compound & space group & case & theory & specific surface energy [J/m2] \\
\hline
LuNi4As2(110) slab & P4_2/mnm & spin-paired calculation & r²SCAN & 1.55 \\